{"compound": "W-Mn-Pd compound WMn3Pd12", "space_group": "P4/mmm", "method": "r²SCAN", "E_f [eV/atom]": -0.29}
{"compound": "MgTi2Mo", "space_group": "P4/mmm", "method": "r²SCAN", "E_f [eV/atom]": -0.02}
{"compound": "yttrium niobium indium carbide Y4Nb2In3C3", "space_group": "C2/c", "method": "r²SCAN", "E_f [eV/atom]": -0.59}
{"compound": "K2Hg2Br5", "space_group": "C2/m", "method": "r2SCAN+rVV10", "E_f [eV/atom]": -1.08}
{"compound": "C8H14CuN4O8", "space_group": "P21/c", "method": "r2SCAN+rVV10", "E_f [eV/atom]": -0.58}
{"compound": "strontium nickel iridium oxide SrNiIrO6", "space_group": "P312", "method": "r2SCAN+U", "E_f [eV/atom]": -1.40}
{"compound": "BaCaCuSb2", "space_group": "Cmc21", "method": "r2SCAN+rVV10", "E_f [eV/atom]": -0.88}
{"compound": "AgBiW2O8 (silver bismuth tungstate)", "space_group": "I-4", "method": "r²SCAN", "E_f [eV/atom]": -1.87}
{"compound": "V-Fe-Ni compound V2Fe3Ni4", "space_group": "C2/m", "method": "r²SCAN", "E_f [eV/atom]": -0.11}
{"compound": "Mg-Cu-In compound Mg11Cu4In9", "space_group": "Cmmm", "method": "r²SCAN", "E_f [eV/atom]": -0.11}
{"compound": "Fe-Co compound Fe6Co", "space_group": "C2/m", "method": "r²SCAN", "E_f [eV/atom]": -0.08}
{"compound": "MoAs2", "space_group": "C2/m", "method": "r²SCAN", "E_f [eV/atom]": -0.27}
{"compound": "Ca-Ag-Au-Sn compound Ca2AgAu3Sn4", "space_group": "P-4m2", "method": "r²SCAN", "E_f [eV/atom]": -0.46}
{"compound": "Ca-Rh-Ga compound CaRhGa3", "space_group": "I4mm", "method": "r²SCAN", "E_f [eV/atom]": -0.59}
{"compound": "PbC12N4H10Cl2", "space_group": "P-1", "method": "r2SCAN+rVV10", "E_f [eV/atom]": -0.07}
{"compound": "C11H10Cl2N2NiO", "space_group": "P-1", "method": "r2SCAN+rVV10", "E_f [eV/atom]": -0.16}